First-principles data

Pb3Zr2TiO9 (Pm, No. 6) (-1% (001) biaxial strain) was studied in GGA-PBEsol, where its lattice constant a equals 4.176 Å, its lattice constant b equals 4.011 Å, its lattice constant c equals 12.32 Å, its density equals 8.015 g/cm³, its mean distance to the nearest neighbour equals 2.044 Å and its shortest distance from O to its first shell of neighbours equals 1.798 Å.
HfW (Cmmm) was studied in r²SCAN, where its density of states within about 0.2 eV of the Fermi level equals 1.124 states/eV per atom and its mean Fermi velocity equals 5.154 10⁵ m/s.
Within GGA-PBEsol, magnesium germanium nitride (P21/c, No. 14) (-2% (010) biaxial strain) is found to have a mean electron effective mass of 0.25 m_e.
Within GGA-PBEsol, TaNbO5 (P21/m, No. 11) is found to have a calculated band gap of 2.08 eV.